Computed values

gaseous TiCl4(thf) (name: tetrachloro(tetrahydrofuran)titanium) was studied in r²SCAN-D4//ωB97X-D3(BJ) (remark: not checked against measurements), where its vertical ionization energy equals 9.73 eV, its adiabatic ionization energy equals 9.26 eV, its vertical electron affinity equals 1.64 eV, its adiabatic electron affinity equals 2.17 eV and its anion vertical detachment energy equals 2.48 eV.

gaseous Ti(NHMe)(NMe2)3 (name: tris(dimethylamido)(methylamido)titanium) was studied in B2GP-PLYP-D3(BJ)//ωB97X-D3(BJ) (remark: not checked against measurements), where its vertical ionization energy equals 7.44 eV, its adiabatic ionization energy equals 6.73 eV, its adiabatic electron affinity equals 0.08 eV and its anion vertical detachment energy equals 0.56 eV.

gaseous Ni(vtms)(CO)3 (name: tricarbonyl(vinyltrimethylsilane)nickel) was studied in B2GP-PLYP-D3(BJ)//ωB97X-D3(BJ) (remark: not checked against measurements; the double hybrid and the other functionals disagree), where its vertical ionization energy equals 9.63 eV and its adiabatic ionization energy equals 9.38 eV.

gaseous BMe2(SiMe3) (name: dimethyl(trimethylsilyl)borane) was studied in r²SCAN-D4//ωB97X-D3(BJ) (remark: not checked against measurements), where its vertical ionization energy equals 8.47 eV and its adiabatic ionization energy equals 7.60 eV.

Within B2GP-PLYP-D3(BJ)//ωB97X-D3(BJ), gaseous NbCl4(OtBu) (name: (tert-butoxo)tetrachloroniobium) (remark: not checked against measurements) is found to have a vertical ionization energy of 10.35 eV, a vertical electron affinity of 2.19 eV, an adiabatic electron affinity of 2.56 eV and an anion vertical detachment energy of 2.79 eV.

gaseous W(CO)4(PMe3) (name: tetracarbonyl(trimethylphosphine)tungsten) was studied in B2GP-PLYP-D3(BJ)//ωB97X-D3(BJ) (remark: not checked against measurements), where its vertical ionization energy equals 7.57 eV, its adiabatic ionization energy equals 7.41 eV, its vertical electron affinity equals 1.36 eV, its adiabatic electron affinity equals 1.56 eV and its anion vertical detachment energy equals 1.81 eV.

Within CCSD(T)//ωB97X-D3(BJ), gaseous InF3(SMe2) (name: (dimethyl sulfide)trifluoroindium) (remark: not checked against measurements) is found to have a vertical ionization energy of 11.11 eV, an adiabatic ionization energy (the cation is in loosely held pieces) of 9.47 eV, a vertical electron affinity of 0.18 eV, an adiabatic electron affinity of 1.35 eV and an anion vertical detachment energy of 2.80 eV.

gaseous InCpMe2 (name: (cyclopentadienyl)dimethylindium) was studied in CCSD(T)//ωB97X-D3(BJ) (remark: not checked against measurements), where its vertical ionization energy equals 8.03 eV, its adiabatic ionization energy equals 7.51 eV, its adiabatic electron affinity (the anion is rearranged) equals 0.57 eV and its anion vertical detachment energy (the anion is rearranged) equals 1.50 eV.